Computed values

According to DFT-PBE, MoS8VW2 (P3m1, trigonal) (at a pressure of 1 GPa) has a DOS near EF (about ±0.4 eV) of 0.151 states/eV per atom, a spin polarisation near the Fermi level of -22.67 % and a maximum site-projected spin moment of 0.895 μ_B.
According to PET-OMAD-S (machine-learned potential), PbSSeSn (R3m, rhombohedral) has a cell volume per atom of 33 Å³/atom.
At the MACE-MPA-0 (machine-learned potential) level, CN5Ti6 (C2/m, monoclinic) shows a polycrystalline shear modulus in the Voigt-Reuss-Hill approximation of 189.2 GPa, a Young's modulus (Voigt–Reuss–Hill average) of 458.9 GPa, a Poisson's ratio (Voigt–Reuss–Hill average) of 0.213, a longitudinal acoustic velocity (polycrystalline average) of 9.858 km s⁻¹, a shear sound speed (polycrystalline) of 5.955 km s⁻¹ and an elastic Debye temperature θD of 923.0 K.
According to TPSS, Fe3CoPt4Ni4 (Pmm2) (+2% uniaxial strain along [100]) has a magnetic moment per atom of 1.3 μB per atom.
According to DFT-PBEsol, Ag3Al3Ni2 (P4mm, tetragonal) has a calculated density of 7.559 g cm⁻³, an avg. NN distance rNN of 2.571 Å, a cell length a of 3.215 Å, a lattice constant c of 11.09 Å and a d_avg (Ag site to first-shell neighbours) of 2.701 Å.
According to PBE+D3(BJ), N2SnZn (P-6m2, hexagonal) (in the ZnGeN2 lattice) has an avg. NN distance rNN of 1.879 Å and an average nearest-neighbor distance at the 3-coordinate Sn site of 1.879 Å.
At the DFT (LDA) level, ordered In0.5Sc0.5N (P3m1, trigonal) shows a cell volume per atom of 14 Å³/atom.
According to DFT-PBE, wurtzite MgSe has a cell length a of 4.257 Å, a lattice constant c of 6.863 Å, a calculated density of 3.184 g cm⁻³ and an avg. NN distance rNN of 2.595 Å. Measurements on MgSe (P63mc) find a = 4.145, c = 6.723 Å (hexagonal). Measurements on MgSe (cubic) find a density of 4.2 g/cm³.